Calculated properties

compound; symmetry; theory; average volume per atom [Å³/atom]
CaCu4As2; R-3m; DFT (PBEsol); 15.5